Sn2SiGe3 in P3m1, neutral Sn-on-Si antisite, 24-atom cell
functional: DFT-PBEsol
density of states N(E) averaged over approximately EF ± 0.4 eV: 0.084 states/eV per atom

tetragonal HfH2, neutral native H interstitial, 48-atom supercell
functional: DFT (r2SCAN)
density of states N(E) averaged over approximately EF ± 0.4 eV: 0.187 states/eV per atom